At the r²SCAN+rVV10 level, the (110) surface of MnAuAg in I4mm (11.8 Å film) shows an E_surf of 1.34 J/m^2.